Computed values

Pb2CdS3 [Imm2] by r²SCAN+rVV10 shifted to the HSE06 gap => calculated optical absorption onset relative to E_g 0.58 eV, optical absorption edge at 10 μm⁻¹ (direct transitions only) 2.41 eV, α_dir(589 nm) 4.2 per μm, η_max of an ideal 0.5 μm thick solar cell (direct transitions only) 16.4 %